Calculated properties

amorphous SiO2 surface bearing 4.1 Si-CH3 groups per square nanometer, etch step (*O)2Si(CH3)2 + HF(g) + NH3(g) → (*O)SiF(CH3)2 + *OH + NH3(g) (HF breaking the Si-O back bond, with NH3 as the proton's relay), at the Si atom initially bonded to two O (1.64, 1.65 Å) and two C (1.84, 1.85 Å), 1.64 Å bond cleaved, 1.45 nm² surface cell / transition-state theory on HSE06-D3(BJ)//r2SCAN+rVV10 with a CCSD(T) cluster correction (remark: r2SCAN+rVV10 missed its lab check on barriers; may include the release of crowding strain; one patch of a glass that a learned potential made; one site of one small amorphous model) / base-10 logarithm of the first-order rate constant in s⁻¹ for reaction of the adsorbed reactant at 25 °C: -6.4 / base-10 logarithm of the first-order rate constant in s⁻¹ for reaction of the adsorbed reactant at 250 °C: 1.0 / base-10 logarithm of the first-order rate constant in s⁻¹ for reaction of the adsorbed reactant at 600 °C: 4.8
clean (10-10)-oriented GaN with a lone scandium atom in the closest of the like top-layer sites not bonded to the reaction site, reaction Ga(CH3)3(g) → Ga(CH3)2* + CH3* (dissociative adsorption; Ga(CH3)2 goes to the N atom and CH3 to the Ga atom) at two bonded surface atoms (bare Ga and bare N), 1.32 nm² surface cell / transition-state theory on rev-vdW-DF2//r2SCAN+rVV10 (remark: r2SCAN+rVV10 missed its lab check on barriers) / log₁₀ of the first-order rate constant for reaction from the adsorbed state, in s⁻¹, at 700 °C: 12.0 / log₁₀ of the first-order rate constant for reaction from the adsorbed state, in s⁻¹, at 900 °C: 12.1 / log₁₀ of the first-order rate constant for reaction from the adsorbed state, in s⁻¹, at 1100 °C: 12.2
LaCl3(10-10), ligand transfer Cl* + Sn(acac)2 → acac* + SnCl(acac), which hands acac to a top La atom (originally bonded to 8 Cl), 1.96 nm² cell / transition-state theory on HSE06-D3(BJ)//r2SCAN+rVV10 (remark: r2SCAN+rVV10 missed its lab check on barriers; the products lie above the transition state) / log10 of the rate coefficient in s⁻¹ for crossing the activation barrier from an intermediate, 150 °C: 9.1 / log10 of the rate coefficient in s⁻¹ for crossing the activation barrier from an intermediate, 250 °C: 9.7 / log10 of the rate coefficient in s⁻¹ for crossing the activation barrier from an intermediate, 350 °C: 10.2
bare monoclinic ZrO2(-111), reaction TiCl4 → TiCl3* + Cl* (dissociative adsorption), 1.33 nm² cell / transition-state theory on rev-vdW-DF2//r2SCAN+rVV10 (remark: r2SCAN+rVV10 missed its lab check on barriers) / log10 of the first-order rate constant in s⁻¹ for barrier crossing from the adsorbed state at 100 °C: 7.5 / log10 of the first-order rate constant in s⁻¹ for barrier crossing from the adsorbed state at 200 °C: 8.5 / log10 of the first-order rate constant in s⁻¹ for barrier crossing from the adsorbed state at 300 °C: 9.2 / log10 of the first-order rate constant in s⁻¹ for barrier crossing from the adsorbed state at 400 °C: 9.6